DFT results

the reaction Rh(hfac)(CO)2(g) + 2 HCOOH(g) → Rh(s) + CF3CHO(g) + 7 CO(g) + 1/2 H2(g) + 3 HF(g) (hfac: hexafluoroacetylacetonate) was studied in r2SCAN+rVV10//rev-vdW-DF2 (remark: this method missed its lab check, putting depositions too far uphill), where its electronic reaction energy equals 6.75 eV, its reaction free energy with each gas at 1 bar (200 °C) equals -0.21 eV, its reaction free energy with each gas at 1 bar (300 °C) equals -1.51 eV and its reaction free energy with each gas at 1 bar (400 °C) equals -2.80 eV. the reaction WBr5(g) + 15/17 (CH3)3CNH2(g) → W(s) + 20/17 CH3CCH(g) + 0.4412 N2(g) + 5 HBr(g) was studied in RPBE//rev-vdW-DF2 (remark: this method missed its lab check, putting depositions too far uphill), where its electronic reaction energy equals 4.38 eV, its reaction free energy with each gas at 1 bar (200 °C) equals 0.44 eV, its reaction free energy with each gas at 1 bar (300 °C) equals -0.23 eV and its reaction free energy with each gas at 1 bar (400 °C) equals -0.90 eV.